Simulation summary

compound, method, remark, shift in threshold voltage [V], added stack thickness Δt [Å], formation energy per cation from the crystalline oxide [eV]
a-SiO2/largely crystalline HfO2 stack with a dipole layer of 75% Ce/25% Tc oxide, DFT (r2SCAN), a learned potential made the glass, -0.520, 3.719, 0.527
a-SiO2/largely crystalline HfO2 stack with a dipole layer of 75% La/25% Sm oxide, DFT (r2SCAN), a learned potential made the glass, -0.629, 2.916, -0.456